ZnZrO₃ (zinc zirconate) (I4/mcm, #140) | rigid-ion Morse (force field) | lowest optical-branch frequency at the BZ center (negative for an imaginary mode) -263.2 cm-1
Ni2AgCuIn8 (P422) | DFT (PBEsol) | lowest optical-branch frequency at the BZ center (negative for an imaginary mode) 58.47 cm-1
BaSnTi₂O₆ (Cm, #8) | DFT (PBEsol) (remark: doubtful: it relaxed to a cell whose proportions differ from the given one's by over 8%) | lowest optical-branch frequency at the BZ center (negative for an imaginary mode) -38.82 cm-1
B₄NPAs₂ (P4̄m2, #115) | MACE-MPA-0 (machine-learned potential) (remark: doubtful: it relaxed to a cell whose proportions differ from the given one's by over 8%) | lowest optical-branch frequency at the BZ center (negative for an imaginary mode) 151.5 cm-1
CO₂ (carbon dioxide) (P4₂/mnm, #136), pressure: 6 GPa | rVV10 | lowest optical-branch frequency at the BZ center (negative for an imaginary mode) 157.2 cm-1
W5Se2 (I4/mmm) | r2SCAN+D3(BJ) | lowest optical-branch frequency at the BZ center (negative for an imaginary mode) 53.04 cm-1
WRuCoAl (Pmmm, #47) | hybrid DFT (HSE06) | lowest optical-branch frequency at the BZ center (negative for an imaginary mode) 135.6 cm-1
TiIr4Cu (F-43m) | DFT (PBEsol) | lowest optical-branch frequency at the BZ center (negative for an imaginary mode) -96.70 cm-1
Co₂PtNi₃ (R3̄m, #166) | EAM (force field) | lowest optical-branch frequency at the BZ center (negative for an imaginary mode) 78.87 cm-1
Hg₃SbI₃ (Pm, #6) | PET-OMAD-S (machine-learned potential) | lowest optical-branch frequency at the BZ center (negative for an imaginary mode) 15.66 cm-1
Cs₄Cu₂PBi (Amm2, #38) | MACE-MPA-0 (machine-learned potential) | lowest optical-branch frequency at the BZ center (negative for an imaginary mode) 30.58 cm-1
TaAg₂Al₅ (I4/mmm, #139) | PET-OMat-S (machine-learned potential) | lowest optical-branch frequency at the BZ center (negative for an imaginary mode) 74.07 cm-1
HfPt₆Al (Amm2, #38) | MACE-MPA-0 (machine-learned potential) | lowest optical-branch frequency at the BZ center (negative for an imaginary mode) 37.39 cm-1
ScIn₅B₂N₈ (P3m1, #156) | PET-OMat-S (machine-learned potential) | lowest optical-branch frequency at the BZ center (negative for an imaginary mode) -351.8 cm-1
CsLaCdSe₃ (Cmcm, #63) | DFT (PBEsol) | lowest optical-branch frequency at the BZ center (negative for an imaginary mode) 26.73 cm-1
In₄Ta₂O₁₁ (P1̄, #2) | SevenNet-0 (machine-learned potential) | lowest optical-branch frequency at the BZ center (negative for an imaginary mode) 44.31 cm-1